| Crystal | Symmetry | Case | Method | Remark | Result | experiment |
|---|---|---|---|---|---|---|
| reaction Al(Me-amd)I* → Al(Me-amd)* + I* on Al/Cu-terminated θ-CuAl2(101) | - | Me-amd: N,N'-dimethylacetamidinate | r²SCAN+rVV10//rev-vdW-DF2 | this method puts whole depositions too far uphill | reaction energy (each species adsorbed separately) -0.24 eV | - |
| hydroxylated monoclinic HfO2(-111), with 2.3 terminal OH and 2.3 bridging OH per nm² | - | reaction O-H* + NbF5 → O-NbF4* + HF (first ligand exchange), 1.31 nm² cell | r²SCAN+rVV10 | not checked against measurements; other bonds change too | adsorption energy before reaction (negative if bound) -3.67 eV | - |
| Mo-on-Mo(110) thermal ALD (Mo(C6H5CH3)2 → HCOOH) | - | doses: 10 Pa for 2 s then 100 Pa for 10 s, with 5 s purges | a mean-field microkinetic model on r²SCAN+rVV10//rev-vdW-DF2 (worse than guessing on published processes) | this model missed its lab check; the model has no sink for the precursor's carbon, so any that stays limits growth; saturation is unsure, as dense layers rebuild the surface; no growth of Mo, with solid C favoured; that may be false, as this functional puts deposition too far uphill | net Mo growth per cycle (300 °C) 0.00 atoms/nm² | - |
| Si0.5Ge0.5(100)-(2×1), with one Cl on each dimer atom | - | etch step (*Si)GeCl3 → *SiCl + GeCl2(g) (GeCl2 leaving; once the site has reacted with 2 HCl), at the Ge that starts bonded to Cl at 2.15, Cl at 2.15, Cl at 2.15 and Si at 2.43 Å, whose 2.15 Å bond breaks, whose 2.43 Å bond breaks, 1.22 nm² cell | HSE06-D3(BJ)//r²SCAN+rVV10 | includes the strain of a crowded layer; its k-points omit Γ, so the gap may be too wide; one random arrangement of the alloy | calculated gap of the thin slab with its surface states (before the step) 2.00 eV; highest occupied level of the slab (before the step, relative to vacuum) -6.61 eV; lowest unoccupied level of the slab (before the step, relative to vacuum) -4.61 eV; calculated gap of the thin slab with its surface states (at the transition state) 1.81 eV | - |
| the reaction Ni(CH3N(CH3)CH2C(CH3)O)(dmap)* → Ni(dmap)* + CH3N(CH3)CH2C(CH3)O* on Ni-terminated δ-Ni2Si(100) (axes b < a < c) | - | dmap: 1-dimethylamino-2-propoxide | r²SCAN+rVV10//rev-vdW-DF2 | the same calculation in rev-vdW-DF2 missed its lab check | activation barrier from the adsorbed reactant 0.57 eV | - |
| hafnon (HfSiO4) | - | O vacancy complexed with La replacing Hf (VO–LaHf), in its lowest form at each charge | hybrid DFT (HSE06) | not checked against measurements | lowest principal value of the elastic dipole (positive if it expands the crystal) (charge +1, Fermi level at the valence band top) 16.9 eV; middle principal value of the elastic dipole (positive if it expands the crystal) (charge +1, Fermi level at the valence band top) 17.4 eV; highest principal value of the elastic dipole (positive if it expands the crystal) (charge +1, Fermi level at the valence band top) 29.9 eV | - |
| ZrHfO4 | Pc | Ta replacing Hf complexed with C replacing O (TaHf–CO), polar orthorhombic phase, Hf and Zr in alternate (001) planes, charge 0, spin 1/2, on the O site with 2 Hf and 1 Zr at a mean 2.11 Å, about C1 symmetry, nucleus: Hf with 6 O at 2.05 to 2.25 Å and 1 C at 2.23 Å, 2.23 Å from the atom with the most spin | hybrid DFT (HSE06) | hardly checked against measurements for such a metal; this charge is never the stable one; the isotropic part lacks core polarization | principal ¹⁷⁷Hf hyperfine value (smallest in size) -10.3 MHz; principal ¹⁷⁷Hf hyperfine value (middle in size) -11.8 MHz; principal ¹⁷⁷Hf hyperfine value (largest in size) -12.4 MHz | - |
| OH-terminated amorphous SiO2 (4.1 OH nm⁻²) | - | band of the O-H stretch of hydrogen-bonded OH bonded to Si (the higher in wavenumber of 2 such; one mode per cell) at the reacting site after the step O-H* + Si(nPr)(OMe)3 → O-Si(OMe)3* + C3H8, 1.5 nm² cell | DFT-PBEsol | such values missed their lab check in r2SCAN+rVV10; one small patch, and a learned potential made the glass; the product may have lower forms | harmonic wavenumber 3204 cm-1 | - |
| β-Ga2O3 | C2/m | Hf replacing Ga complexed with Be replacing Ga (HfGa–BeGa), charge +1, spin 1/2, on the Ga site with 4 O at a mean 1.84 Å and the Ga site with 6 O at a mean 2.00 Å, about C1 symmetry, nucleus: Ga with 6 O at 1.91 to 2.11 Å, 2.11 Å from the atom with the most spin | PBEsol on HSE06 geometries | - | quadrupole coupling eQVzz/h of ⁶⁹Ga 18.4 MHz; net spin on the atom (in its Voronoi cell) -0.006 electrons | - |
| polar orthorhombic (Pca21) Hf0.5Zr0.5O2 with La on 12.5% of the cation sites and compensating vacancies on 3.12% of the O sites | - | clamped to the polar phase's (001) plane at +2% biaxial strain, in its own lowest orientation, one quasi-random Hf14Zr14La4O62 cell | r²SCAN+rVV10 | the best-oriented polar phase is strongly distorted | mean Bader charge of La 2.16 e; mean Bader charge of Hf 2.72 e; mean Bader charge of Zr 2.67 e; mean Bader charge of O -1.36 e | - |
| gaseous YCp2(SH) | - | name: bis(cyclopentadienyl)(sulfanyl)yttrium | ωB97M-V//ωB97X-D3(BJ) | - | change in the cation's energy on relaxing from the neutral's geometry -0.59 eV; change in the anion's energy on relaxing from the neutral's geometry -0.11 eV | - |
| W | Im-3m | ordered substitutional alloy with Ir occupying 1/16 of the W sites, neutral W15Ir cell of symmetry Pm-3m, in tension along [100], other stresses relaxed | DFT (r2SCAN) | - | volume change (at 1% tensile strain) 0.4 %; volume change (at 2.5% tensile strain) 1.0 %; volume change (at 5% tensile strain) 2.0 %; volume change (at 7.5% tensile strain) 2.8 %; volume change (at 10% tensile strain) 3.4 %; volume change (at 12.5% tensile strain) 3.9 % | - |
| non-crystalline In-Zn oxide of metal composition In:Zn = 5:1 | - | O atom (bonded to 4 In; to 3 In without the defect; 3.03 Å from the defect) at an O vacancy (charge +2; the missing O was bonded to 3 In; nearest metals In at 1.9 Å, In at 2.0 Å, In at 2.2 Å, In at 3.7 Å and In at 3.9 Å) | DFT (r2SCAN) | not checked against measurements; a learned potential made the glass; without the cell's charged background, about 0.2 eV higher per unit of positive charge; with the core hole its sign may differ | initial-state O 1s binding-energy shift (relative to its element's mean in the defect-free film) 0.56 eV; initial-state O 1s binding-energy shift (relative to the same atom without the defect) 0.57 eV | - |
| ZB InP | - | Rh replacing In (RhIn), in its lowest form at each charge | DD-r²SCAN | the spin is unsure | transition level above valence band (0/-1) 0.83 eV; pressure coefficient of the transition level's height above the valence band (0/-1) 13 meV/GPa; pressure coefficient of the transition level's depth below the conduction band (0/-1) 74 meV/GPa | InP (F-43m): defect level above the valence band = 0.73 eV (for Rh, single acceptor, substitutional on cation site, hole trap, approximate, deep level transient spectroscopy) |
| Cu(111) surface under thermal ALD of Cu with [CuI]3, O2 and H2 supplied in turn | - | doses: 10 Pa for 2 s then 100 Pa for 10 s then 100 Pa for 10 s, with 5 s purges | a mean-field microkinetic model on r²SCAN+rVV10//rev-vdW-DF2 (worse than guessing on published processes) | this model missed its lab check; growth may be false or begin too cold, as the functionals may put it too far downhill; saturation is unsure, as dense layers rebuild the surface; self-limited growth | net Cu growth per cycle (200 °C) 0.54 atoms/nm²; net Cu growth per cycle (300 °C) 5.5 atoms/nm²; net Cu growth per cycle (400 °C) 5.6 atoms/nm² | - |
| amorphous InGaZnO_x (In/Ga/Zn molar ratio 3/2/1) | - | Ga atom (with a share of the trapped electrons; neighbours O at 1.89, 1.90 and 1.93 Å; nearest metal Zn at 2.53 Å; 1.65 Å from the defect) at an O vacancy (charge 0; the missing O was bonded to 1 In, 1 Ga and 1 Zn; nearest metals Zn at 1.5 Å, Ga at 1.7 Å, In at 2.5 Å, In at 3.1 Å and Ga at 3.4 Å) | HSE06 on r²SCAN geometries | such values missed their lab check; a learned potential made the glass | quadrupole coupling C_Q of ⁷¹Ga -18.3 MHz; field-gradient asymmetry η 0.16 | - |